- TiFePd4 (Cmmm): HSE density of states within about 0.4 eV of the Fermi level 0.398 states/eV per atom, spin polarisation near the Fermi level -31.26 %, largest spin moment on one atom 3.457 μB
- CaTi3Bi4 (Fmmm): DFT-LDA density of states within about 0.4 eV of the Fermi level 0.571 states/eV per atom
- IrRhCuSi (F-43m): HSE (remark: doubtful: the average over energy may be far from the value at the Fermi level itself, and can even change the other way) density of states within about 0.4 eV of the Fermi level 0.241 states/eV per atom
- YAgAl (P31m), Pb substituting for Ag (next to 6 Al and 3 Y), 1 in 9: HSEsol density of states within about 0.4 eV of the Fermi level 0.361 states/eV per atom